* Ta2MoS2Se4 [P3m1, no. 156]: r2SCAN+rVV10 density 7.194 g/cm^3, mean nearest-neighbor separation 2.535 Å, a 3.364 Å, lattice parameter c 19.74 Å, mean distance between the tantalum site and the 6 closest atoms 2.576 Å
* Mn5Ta [P-62m, no. 189]: r2SCAN meta-GGA density 8.129 g/cm^3, mean nearest-neighbor separation 2.788 Å, a 4.862 Å, lattice parameter c 4.547 Å, mean distance between the manganese site and the 12 closest atoms 2.798 Å
* CdSnZn2Te4 [Fmm2]: DFT (PBEsol) density 5.442 g/cm^3, mean nearest-neighbor separation 2.727 Å
* FeCu2 [P2_1/m, no. 11]: DFT (PBEsol) (remark: not the ground state) density 8.917 g/cm^3, mean nearest-neighbor separation 2.487 Å, a 3.623 Å, length of lattice vector b 3.581 Å, lattice parameter c 5.554 Å, conventional unit-cell parameter β 109.0 degrees
* Mn5Cr [Cmmm]: r2SCAN meta-GGA density 8.519 g/cm^3, mean nearest-neighbor separation 2.362 Å, a 3.899 Å, length of lattice vector b 11.83 Å, lattice parameter c 2.762 Å, mean first-shell distance at the Mn site 2.541 Å
* YFe2Sn2 [I4/mmm]: r2SCAN meta-GGA density 7.103 g/cm^3, mean nearest-neighbor separation 2.741 Å, a 4.121 Å, lattice parameter c 12.06 Å, mean distance between the iron site and the 4 closest atoms 2.619 Å
* NbMoCu2Al4 [C2]: r2SCAN meta-GGA density 6.036 g/cm^3, mean nearest-neighbor separation 2.571 Å, a 5.194 Å, length of lattice vector b 15.59 Å, lattice parameter c 8.643 Å, conventional unit-cell parameter β 90.01 degrees
* K2SrO2 [P-3m1]: DFT (PBEsol) density 2.745 g/cm^3, mean nearest-neighbor separation 2.557 Å, a 3.792 Å, lattice parameter c 9.611 Å, mean distance between the potassium site and the 7 closest atoms 3.126 Å
* NbRuCoAl9 [R3, no. 146]: DFT (PBEsol) density 4.644 g/cm^3, mean nearest-neighbor separation 2.597 Å, a 4.894 Å, lattice parameter c 25.64 Å, mean distance between the niobium site and the 12 closest atoms 2.801 Å
* Al2TaN3O [Immm, no. 71]: r2SCAN meta-GGA density 5.782 g/cm^3, mean nearest-neighbor separation 1.845 Å, a 3.816 Å, length of lattice vector b 4.179 Å, lattice parameter c 10.55 Å, mean first-shell distance at the Al site 1.752 Å
* Be3HgTe4 [P-43m, no. 215]: HSE06 hybrid DFT density 6.051 g/cm^3, mean nearest-neighbor separation 2.516 Å, a 5.873 Å, mean distance between the tellurium site and the 4 closest atoms 2.548 Å
* Ta4CoFe3 [I4/mmm, no. 139]: DFT (PBEsol) density 14.18 g/cm^3, mean nearest-neighbor separation 2.615 Å, a 4.287 Å, lattice parameter c 24.21 Å, mean distance between the cobalt site and the 8 closest atoms 2.628 Å
* CuIn6Sb2 [P-6, no. 174]: r2SCAN meta-GGA density 7.084 g/cm^3, mean nearest-neighbor separation 2.877 Å
* SrMg2As2O8 [P-3, no. 147]: r2SCAN meta-GGA density 3.379 g/cm^3, mean nearest-neighbor separation 1.784 Å, a 5.435 Å, lattice parameter c 7.954 Å, mean distance between the arsenic site and the 4 closest atoms 1.693 Å
* ordered PbTe0.5S0.5 [P4/mmm, no. 123]: r2SCAN meta-GGA density 7.658 g/cm^3, mean nearest-neighbor separation 3.145 Å, a 4.447 Å, lattice parameter c 6.293 Å, mean distance between the lead site and the 6 closest atoms 3.145 Å
* VPtSe2Te2 [P-6m2, no. 187]: rev-vdW-DF2 density 7.920 g/cm^3, mean nearest-neighbor separation 2.630 Å, a 3.604 Å, lattice parameter c 12.29 Å, mean distance between the platinum site and the 6 closest atoms 2.565 Å